DFT results

* intermetallic Sc<sub>2</sub>CoRh<sub>3</sub>Sn<sub>2</sub> (space group Fmmm): DFT (PBEsol) DOS near E<sub>F</sub> (about ±0.4 eV) 0.622 states/eV per atom, polycrystalline shear modulus in the Voigt-Reuss-Hill approximation 61.10 GPa, Young's modulus (Voigt–Reuss–Hill average) 163.3 GPa, Γ-point frequency of the computational cell's topmost phonon branch 270.6 1/cm, ΔH<sub>mix</sub> relative to ScCo<sub>2</sub>Sn (P4/mmm) and ScRh<sub>2</sub>Sn (P4/mmm) 14.74 meV per atom, ν<sub>VRH</sub> 0.337
* intermetallic Hf<sub>2</sub>CoAl<sub>8</sub> (space group Cmmm): HSE06 hybrid DFT DOS near E<sub>F</sub> (about ±0.4 eV) 0.288 states/eV per atom
* TiMo3 (space group Fm-3m): HISS DOS near E<sub>F</sub> (about ±0.4 eV) 0.689 states/eV per atom
* magnesium tantalum nitride (Mg<sub>5</sub>Ta<sub>3</sub>N<sub>8</sub>) (space group R-3m), neutral Ta vacancy (V<sub>Ta</sub>), supercell of 32 atoms: BEEF-vdW DOS near E<sub>F</sub> (about ±0.4 eV) 0.306 states/eV per atom
* intermetallic Ti<sub>3</sub>Ni (space group Imm2): DFT (PBEsol) DOS near E<sub>F</sub> (about ±0.4 eV) 1.183 states/eV per atom
* Ca3YAu4 (space group Im-3m), Mg substituting for Ca, 1 in 12: DFT (PBEsol) DOS near E<sub>F</sub> (about ±0.4 eV) 0.607 states/eV per atom
* Mo<sub>3</sub>NbS<sub>4</sub>Se<sub>4</sub>, Mo-site Fe (Fe<sub>Mo</sub>) (next to 2 S and 4 Se) in a sheet, dopant: Fe, 11.1%: DFT (PBEsol) DOS near E<sub>F</sub> (about ±0.4 eV) 0.231 states/eV per atom
* calcium iridium gallium silicide (Ca<sub>2</sub>Ir<sub>2</sub>GaSi) (space group P4mm), Ca-site Mg (Mg<sub>Ca</sub>) (8-fold site), substitution level 1/8: HISS DOS near E<sub>F</sub> (about ±0.4 eV) 0.272 states/eV per atom
* tantalum diselenide (space group Cm): r2SCAN+D3(BJ) DOS near E<sub>F</sub> (about ±0.4 eV) 0.628 states/eV per atom
* hafnium zirconium tantalum nitride (Hf<sub>3</sub>Zr<sub>2</sub>TaN<sub>6</sub>) (space group P3m1), N-site O (O<sub>N</sub>) (site 5 of 6), substitution level 1/24: DFT (PBEsol) DOS near E<sub>F</sub> (about ±0.4 eV) 0.288 states/eV per atom
* intermetallic V<sub>2</sub>Fe<sub>2</sub>PtNi<sub>3</sub> (space group I4mm): r2SCAN meta-GGA DOS near E<sub>F</sub> (about ±0.4 eV) 0.763 states/eV per atom, spin polarisation of the electronic states near the Fermi level -10.81 %, maximum local spin moment 3.014 Bohr magnetons
* Cu<sub>2</sub>HgSSnTe<sub>3</sub> (space group Cm), Hg-site In (In<sub>Hg</sub>), substitution level 1/4: r2SCAN meta-GGA DOS near E<sub>F</sub> (about ±0.4 eV) 0.197 states/eV per atom
* MgRh4Ge6 (space group I-42m): optB88-vdW DOS near E<sub>F</sub> (about ±0.4 eV) 0.228 states/eV per atom
* Hf2Ta3V2C7 (space group R3m), P substituting for C (site 3 of 7), 4.76% P: HSE06 hybrid DFT DOS near E<sub>F</sub> (about ±0.4 eV) 0.238 states/eV per atom
* niobium titanium oxide (NbTi<sub>3</sub>O<sub>8</sub>) (space group Cm), O-site F (F<sub>O</sub>) (site 3 of 8), substitution level 1/24: HSE12s DOS near E<sub>F</sub> (about ±0.4 eV) 0.297 states/eV per atom
* CrIr5 (space group P4/mmm), Ni substituting for Ir (site 2 of 3), 1 in 45: r2SCAN meta-GGA DOS near E<sub>F</sub> (about ±0.4 eV) 0.905 states/eV per atom
* cobalt nickel indium antimonide (CoNiInSb) (space group Pmma): DFT (PBEsol) DOS near E<sub>F</sub> (about ±0.4 eV) 0.702 states/eV per atom, spin polarisation of the electronic states near the Fermi level -29.67 %, maximum local spin moment 0.766 Bohr magnetons
* intermetallic Pd<sub>5</sub>Au<sub>2</sub>Cu (space group Pbam), neutral Pd on the Cu site (Pd<sub>Cu</sub>), supercell of 32 atoms: HSE06 hybrid DFT DOS near E<sub>F</sub> (about ±0.4 eV) 0.622 states/eV per atom
* intermetallic TaCu<sub>2</sub>Al (space group P4/mmm), neutral Al vacancy (V<sub>Al</sub>), supercell of 32 atoms: HSE06 hybrid DFT DOS near E<sub>F</sub> (about ±0.4 eV) 0.425 states/eV per atom
* LaPtSn (space group P31m), In substituting for Sn, 1 in 9: HSE06 hybrid DFT DOS near E<sub>F</sub> (about ±0.4 eV) 0.227 states/eV per atom
* hafnium titanium niobium nitride (Hf<sub>5</sub>TiNbN<sub>7</sub>) (space group R3m), Hf-site Sn (Sn<sub>Hf</sub>) (site 4 of 5), dopant: Sn, 20%: r2SCAN meta-GGA DOS near E<sub>F</sub> (about ±0.4 eV) 0.249 states/eV per atom
* intermetallic TiNi<sub>2</sub>ZnAl<sub>4</sub> (space group C2/m), Ti-site Mn (Mn<sub>Ti</sub>), substitution level 1/4: optB88-vdW DOS near E<sub>F</sub> (about ±0.4 eV) 0.406 states/eV per atom, spin polarisation of the electronic states near the Fermi level 7.20 %, total spin magnetic moment of the cell 1.154 Bohr magnetons, maximum local spin moment 1.920 Bohr magnetons
* titanium molybdenum nickel silicide (TiMoNi<sub>4</sub>Si<sub>9</sub>) (space group Cm), Ni-site Cu (Cu<sub>Ni</sub>) (site 4 of 4), substitution level 1/12: DFT-LDA DOS near E<sub>F</sub> (about ±0.4 eV) 0.433 states/eV per atom
* scandium copper selenide (Sc<sub>6</sub>CuSe<sub>2</sub>) (space group P-62m): DFT (PBEsol) DOS near E<sub>F</sub> (about ±0.4 eV) 1.127 states/eV per atom, polycrystalline shear modulus in the Voigt-Reuss-Hill approximation 48.43 GPa, Young's modulus (Voigt–Reuss–Hill average) 121.6 GPa, second-order elastic constant C<sub>11</sub> 143.8 GPa, second-order elastic constant C<sub>12</sub> 63.26 GPa, second-order elastic constant C<sub>13</sub> 52.13 GPa